When a Zn atom (neighbours O at 1.95, 1.97 and 2.07 Å; H at 1.71 Å; nearest metal Zn at 2.94 Å; 1.71 Å from the defect) at an O vacancy holding two H (charge 0; as two H on metals; the missing O was bonded to 3 In and 1 Zn; nearest metals In at 2.1 Å, Zn at 2.1 Å, In at 2.2 Å, In at 2.6 Å and Zn at 2.9 Å) in amorphous In-Zn oxide (In:Zn = 1:3) is calculated with LAK on r2SCAN geometries (remark: such values missed their lab check; a learned potential made the glass; the sign means little, as η is near 1), the quadrupole coupling C_Q of ⁶⁷Zn is -21.0 MHz and the field-gradient asymmetry η is 0.89. When a Zn atom (bonded to 4 O; 2.95 Å from the defect) at an O vacancy holding one H (charge +1; as H on metal; the missing O was bonded to 1 In, 1 Ga and 1 Zn; nearest metals Ga at 1.8 Å, Zn at 2.1 Å, In at 2.4 Å, Zn at 3.0 Å and Ga at 3.5 Å) in a-InGaZnO4 is calculated with HSE06 on r2SCAN geometries (remark: such values missed their lab check; a learned potential made the glass; includes a lasting rearrangement of the glass), the quadrupole coupling C_Q of ⁶⁷Zn is 17.9 MHz. When a Zn atom (bonded to 4 O at 1.95 to 2.07 Å) in a-In–Ga–Zn–O with cation ratio In:Ga:Zn = 1:1:4 (non-defective cell, melt-quench realization 3) is calculated with r2SCAN with semicore states (remark: such values missed their lab check; a learned potential made the glass), the quadrupole coupling C_Q of ⁶⁷Zn is 48.7 MHz. We ran LAK on r2SCAN geometries on a Zn atom (neighbours O at 1.91, 1.94 and 2.00 Å; H at 1.71 Å; nearest metal Ga at 2.86 Å; 1.71 Å from the defect) at an O vacancy holding two H (charge +2; as one H on metal and a hydroxyl; the missing O was bonded to 1 Ga and 3 Zn; nearest metals Zn at 1.8 Å, Zn at 1.9 Å, Zn at 2.1 Å, Ga at 2.4 Å and In at 3.4 Å) in amorphous In-Ga-Zn oxide (In:Ga:Zn = 1:2:1) (remark: such values missed their lab check; a learned potential made the glass) and found that its quadrupole coupling C_Q of ⁶⁷Zn is -17.1 MHz and its field-gradient asymmetry η is 0.80. When a Zn atom (bonded to 4 O; 3.78 Å from the defect) at interstitial H (charge +1; as a hydroxyl; nearest metals In at 2.6 Å, In at 2.6 Å, Zn at 2.7 Å, Zn at 2.8 Å and Zn at 3.0 Å) in amorphous In-Zn-O with In:Zn = 2:1 is calculated with LAK on r2SCAN geometries (remark: such values missed their lab check; a learned potential made the glass; includes a lasting rearrangement of the glass; the sign means little, as η is near 1), the quadrupole coupling C_Q of ⁶⁷Zn is -15.2 MHz. We ran HSE06 on r2SCAN geometries on a Zn atom (bonded to 4 O; 3.60 Å from the defect) at an O vacancy holding one H (charge +1; as H on metal; the missing O was bonded to 3 In and 1 Zn; nearest metals Zn at 1.9 Å, In at 2.2 Å, In at 2.4 Å, In at 2.6 Å and In at 3.5 Å) in a-In–Ga–Zn–O with cation ratio In:Ga:Zn = 2:1:1 (remark: such values missed their lab check; a learned potential made the glass) and found that its quadrupole coupling C_Q of ⁶⁷Zn is 24.6 MHz. We ran HSE06 on r2SCAN geometries on a Zn atom (bonded to 4 O; 3.85 Å from the defect) at interstitial H (charge -1; as H on metal; nearest metals Zn at 1.7 Å, Zn at 1.7 Å, Ga at 2.5 Å, Zn at 3.0 Å and Ga at 3.2 Å) in a-In–Ga–Zn–O with cation ratio In:Ga:Zn = 1:1:2 (remark: such values missed their lab check; a learned potential made the glass; usually not the lowest form at this charge) and found that its quadrupole coupling C_Q of ⁶⁷Zn is -20.8 MHz. When a Zn atom (bonded to 4 O; 3.65 Å from the defect) at interstitial H (charge -1; as H on metal; nearest metals In at 1.8 Å, Ga at 2.0 Å, Ga at 2.6 Å, Zn at 2.8 Å and In at 3.4 Å) in a-In–Ga–Zn–O with cation ratio In:Ga:Zn = 5:1:3 is calculated with LAK on r2SCAN geometries (remark: such values missed their lab check; a learned potential made the glass; usually not the lowest form at this charge), the quadrupole coupling C_Q of ⁶⁷Zn is 29.3 MHz. We ran r2SCAN on a Zn atom (with a share of the trapped electrons; neighbours O at 2.02, 2.03 and 2.47 Å; nearest metal Zn at 2.41 Å; 2.78 Å from the defect) at interstitial H (charge -1; as a hydroxyl; nearest metals Ga at 2.5 Å, Ga at 2.5 Å, Zn at 2.5 Å, Zn at 2.6 Å and Zn at 2.8 Å) in amorphous Ga-Zn-O with Ga:Zn = 1:1 (remark: such values missed their lab check; a learned potential made the glass; metals trap two of the electrons, and in HSE06 such forms are almost never as stable as charge +1; the sign means little, as η is near 1) and found that its quadrupole coupling C_Q of ⁶⁷Zn is -32.2 MHz and its field-gradient asymmetry η is 0.94. We ran LAK on r2SCAN geometries on a Zn atom (bonded to 4 O; 3.38 Å from the defect) at an O vacancy holding one H (charge -1; as H on metal; the missing O was bonded to 3 In and 1 Ga; nearest metals Ga at 1.6 Å, In at 2.2 Å, In at 2.4 Å, In at 2.5 Å and Ga at 3.4 Å) in a-In–Ga–Zn–O with cation ratio In:Ga:Zn = 2:1:2 (remark: such values missed their lab check; a learned potential made the glass; the structure isn't a minimum in HSE06; it may ionize in a larger cell; metals trap two of the electrons, and in HSE06 such forms are almost never as stable as charge +1; the sign means little, as η is near 1) and found that its quadrupole coupling C_Q of ⁶⁷Zn is -18.6 MHz. We ran r2SCAN on a Zn atom (bonded to 3 O; to 4 O without the defect; 2.26 Å from the defect) at an O vacancy (charge +2; the missing O was bonded to 4 Zn; nearest metals Zn at 2.3 Å, Zn at 2.7 Å, Zn at 2.8 Å, Zn at 3.4 Å and Zn at 3.7 Å) in amorphous Ga-Zn oxide (Ga:Zn = 1:5) (remark: such values missed their lab check; a learned potential made the glass) and found that its quadrupole coupling C_Q of ⁶⁷Zn is 56.2 MHz and its field-gradient asymmetry η is 0.07. We ran LAK on r2SCAN geometries on a Zn atom (bonded to 4 O; 3.75 Å from the defect) at an O vacancy holding one H (charge +1; as H on metal; the missing O was bonded to 3 Ga; nearest metals Ga at 1.8 Å, Ga at 2.0 Å, Ga at 2.3 Å, Ga at 3.3 Å and Zn at 3.4 Å) in amorphous Ga-Zn-O with Ga:Zn = 2:1 (remark: such values missed their lab check; a learned potential made the glass) and found that its quadrupole coupling C_Q of ⁶⁷Zn is -9.9 MHz.